Simulation summary

Crystal, Symmetry, System, experiment, Theory, Remark, Result
Ba3ZrTi2O9, Amm2, +2% biaxial strain in the (001) plane, -, GGA-PBEsol, -, strain energy 10.94 meV atom⁻¹; average in-plane stress (tensile positive) 6.386 GPa
InAlPSb, P3m1, -, -, r²SCAN, -, volume per atom 27.3 Å³/atom
TiNbN2, "C2/m, no. 12", "-3% (001) biaxial strain, out-of-plane dimension fixed", -, GGA-PBE, -, electronic DOS in a window of about ±0.4 eV centered on the Fermi energy 0.396 states/eV per atom
Pb6HgZnS8, "P2/m, no. 10", using the Pb6HgZnSe8 cell parameters, -, GGA-PBE, -, calculated minimum direct band gap 0.999 eV
NbPt3S4Se4, "P2/m, no. 10", -, -, GGA-PBE, doubtful: it includes the strain energy of another functional's geometry, formation enthalpy -0.43 eV per atom
PbSnBr4, "R-3m, no. 166", -, -, rev-vdW-DF2, -, bulk modulus K 16 GPa
Al2SeS, "Pmn2_1, no. 31", -, -, GGA-PBEsol, -, lowest optical phonon frequency at Γ (imaginary shown as negative) 62.76 1/cm; ⟨ε∞⟩ 6.590; orientationally averaged refractive index in the long-wavelength limit 2.567
CoAl, "P6_3/mmc, no. 194", "AFM, alternating (11-20) planes", -, GGA-PBE, -, magnetization M 0.00 μ_B/atom
SbI4, "Imma, no. 74", -, -, PBE+D3(BJ), doubtful, electronic DOS in a window of about ±0.4 eV centered on the Fermi energy 0.700 states/eV per atom
IrPtCu9Al, "Imm2, no. 44", "biaxial ε∥ = -3%, (001) plane", -, LDA, -, electronic DOS in a window of about ±0.4 eV centered on the Fermi energy 0.388 states/eV per atom; strain energy 10.82 meV atom⁻¹; average in-plane stress (tensile positive) -5.318 GPa
Ti2Al3, "R-3m, no. 166", -, -, GGA-PBEsol, -, lowest optical phonon frequency at Γ (imaginary shown as negative) 45.67 1/cm
RbCuTiN2, "P-4m2, no. 115", -, -, HSE, -, calculated VBM–CBM gap 1.81 eV
GeSi11, "Pmm2, no. 25", +3% axial strain in the [010] direction, -, GGA-PBEsol, -, unit-cell edge length a 3.855 Å; unit cell dimension b 11.95 Å; cell parameter along the c axis 5.387 Å; mass per unit volume 2.554 g/cm3; avg. NN distance rNN 2.364 Å; shortest bond length from Ge to its first coordination sphere 2.393 Å
wurtzite CdO, "P6_3mc, no. 186", -, CdO (Fm-3m): optical gap 2.3 eV, PBE+D3(BJ), -, calculated VBM–CBM gap 0.00 eV
AgIn3, "P4/mmm, no. 123", -, -, GGA-PBE, -, lowest optical phonon frequency at Γ (imaginary shown as negative) 16.81 1/cm
SnSi5Ge6, "Pmm2, no. 25", "uniaxial strain ∥ [100]: -1.5%, transverse dimensions constant", -, GFN1-xTB (tight binding), -, calculated minimum direct band gap 0.210 eV
GaAl2B2N5, "R3m, no. 160", -, -, GGA-PBE, -, mh* (harmonic average over directions) 0.666 m0; G_VRH 102.6 GPa; Hill Young's modulus EH 267.3 GPa; C11 336.8 GPa; C12 204.2 GPa
TaFeB, "P-62m, no. 189", -, -, revPBE, -, calculated VBM–CBM gap 0.00 eV
Al4P3As, Cm, -1.2% uniaxial strain along [010], -, MACE-MPA-0 (machine-learned potential), -, strain energy 1.122 meV atom⁻¹; applied uniaxial stress (σ > 0 for tension) -1.409 GPa
Mg3ZnSe4, "R-3m, no. 166", -, -, GGA-PBEsol, -, "C13 39.73 GPa; C33 127.8 GPa; C44 40.68 GPa; isotropic Poisson ratio (VRH) 0.252; isotropic aggregate VP 5.095 km s⁻¹; speed of sound (shear waves, polycrystal) 2.934 km s⁻¹"
InGa3Se4, "P3m1, no. 156", "biaxial ε∥ = -1%, (0001) plane", -, HSE06+D3(BJ), -, calculated VBM–CBM gap 1.61 eV
Sc2YAlO6, P-6m2, -, -, r²SCAN, -, electron effective mass m* 0.63 m0
AuInO2, R-3m, on the lattice of AgInO2, -, GGA-PBEsol, doubtful, average distance from the Au site to its 2 nearest neighbors 2.053 Å
Pt3PdSi4, "Pm, no. 6", -, -, SevenNet-l3i5 (machine-learned potential), without LO-TO splitting, ω_max(Γ) 363 1/cm